First-principles data

Compound & System & Method & Cl 3p share of the orbital emptied by vertical ionization [%] & Root-mean-square radius of the orbital emptied by vertical ionization [Å] \\
\hline
gaseous LaCl3(thf) & name: trichloro(tetrahydrofuran)lanthanum & ωB97M-V//ωB97X-D3(BJ) & 96 & 2.7 \\